| formula | symmetry | method | result |
|---|---|---|---|
| ScAl2B6 | P6/mmm | r2SCAN | bulk modulus 196 GPa |
| TaRuRh2 | P4/mmm | r2SCAN | computed band gap with spin-orbit coupling 0.00 eV |